Within DFT (r2SCAN), F in an interstitial position in CuAl (C2/m, no. 12) (with one Cu atom displaced from its lattice site, β = 125°) (remark: not checked against measurements; a lower pair with a displaced host atom isn't counted) is found to have a formation energy relative to the most stable F site in the extreme Cu-rich limit, where a native defect has zero formation energy of 0.05 eV, a formation energy relative to the most stable F site in the extreme Al-rich limit, where a native defect has zero formation energy of 0.51 eV and a formation energy relative to the most stable F site, at the midpoint of the chemical potential range of 0.28 eV.